According to PET-OMat-S+D3(BJ) (machine-learned potential), ordered Ba$_{0.5}$Sr$_{0.25}$Ca$_{0.25}$S in #2 has a G$_{VRH}$ of 29.69 GPa, an isotropic Young's modulus in the Voigt–Reuss–Hill (VRH) scheme of 74.27 GPa, a highest zone-center phonon frequency of the computed cell of 272.1 cm⁻¹, a total energy with respect to the P2/m-ordered phase of 23.19 meV/atom, a polycrystalline Poisson's ratio ν (Hill average) of 0.251 and a longitudinal wave speed c$_{L}$ in a polycrystal of 4.824 km s⁻¹.
According to EAM (force field), Ni$_{3}$Co$_{7}$Fe$_{2}$ in #8 has a G$_{VRH}$ of 61.69 GPa, an isotropic Young's modulus in the Voigt–Reuss–Hill (VRH) scheme of 165.0 GPa, a polycrystalline Poisson's ratio ν (Hill average) of 0.338, a longitudinal wave speed c$_{L}$ in a polycrystal of 5.376 km s⁻¹, a shear sound speed (polycrystalline) of 2.662 km s⁻¹ and an elastic-constant Debye temperature T$_{D}$ of 398.4 K.
According to SevenNet-l3i5 (machine-learned potential), Ru3CoPtNi in P4mm has a G$_{VRH}$ of 72.31 GPa, an isotropic Young's modulus in the Voigt–Reuss–Hill (VRH) scheme of 196.6 GPa, an elastic constant C$_{11}$ of 385.6 GPa, an elastic constant C$_{12}$ of 190.7 GPa, an elastic constant C$_{13}$ of 197.8 GPa and an elastic constant C$_{33}$ of 233.5 GPa.
At the PET-OMat-S (machine-learned potential) level, Pt$_{3}$Au$_{4}$ in #44 shows a G$_{VRH}$ of 25.59 GPa, an isotropic Young's modulus in the Voigt–Reuss–Hill (VRH) scheme of 73.20 GPa, a polycrystalline Poisson's ratio ν (Hill average) of 0.430, a longitudinal wave speed c$_{L}$ in a polycrystal of 3.292 km s⁻¹, a shear sound speed (polycrystalline) of 1.151 km s⁻¹ and an elastic-constant Debye temperature T$_{D}$ of 151.9 K.
According to rev-vdW-DF2, ordered Ga$_{0.5}$Sc$_{0.5}$N in #164 has a G$_{VRH}$ of 69.87 GPa, an isotropic Young's modulus in the Voigt–Reuss–Hill (VRH) scheme of 184.1 GPa, an elastic constant C$_{11}$ of 228.3 GPa, an elastic constant C$_{12}$ of 153.7 GPa and an elastic constant C$_{13}$ of 120.8 GPa.
According to HSE, HfMn2Zn3 in P4/mmm (on the lattice of HfTi2Zn3) (remark: doubtful: the k-mesh, or the interpolation on it, may be too coarse) has a G$_{VRH}$ of 41.36 GPa, an isotropic Young's modulus in the Voigt–Reuss–Hill (VRH) scheme of 108.1 GPa, an elastic constant C$_{11}$ of 113.2 GPa and an elastic constant C$_{12}$ of 98.40 GPa.
At the PET-OMat-S (machine-learned potential) level, Ti2TaFe in I4/mmm shows a G$_{VRH}$ of 57.05 GPa, an isotropic Young's modulus in the Voigt–Reuss–Hill (VRH) scheme of 151.9 GPa, an elastic constant C$_{11}$ of 212.5 GPa, an elastic constant C$_{12}$ of 133.4 GPa, an elastic constant C$_{13}$ of 110.0 GPa and an elastic constant C$_{33}$ of 215.6 GPa.
According to SevenNet-0+D3(BJ) (machine-learned potential), C6H6In2F2O4 in P-1 has a G$_{VRH}$ of 9.66 GPa, an isotropic Young's modulus in the Voigt–Reuss–Hill (VRH) scheme of 25.45 GPa and a polycrystalline Poisson's ratio ν (Hill average) of 0.317.